At the LDA level, Nb3MoRu2 (space group Cmmm) shows a density of states within about 0.2 eV of the Fermi level of 0.795 states/eV per atom.